1. Al2Ni7O10 (P-3m1, No. 164): r2SCAN+U (remark: the magnetic order is undecided) magnetic moment per atom 0.1 μB/atom